DFT results

r2SCAN meta-GGA predicts that MgCuZn4O6 [P3] (remark: doubtful: it includes the strain energy of another functional's geometry) has an E_f of -1.7 eV per atom. mBEEF predicts that monoclinic AuSi₄P₂ [C2/m] (remark: doubtful: it includes the strain energy of another functional's geometry) has an E_f of 0.2 eV per atom. DFT (PBEsol) predicts that WPt2Al4 [R-3m] has an E_f of -0.6 eV per atom. r2SCAN meta-GGA gives orthorhombic ordered Sn₀.₅Si₀.₅O₂ [Cmmm] an E_f of -2.2 eV per atom.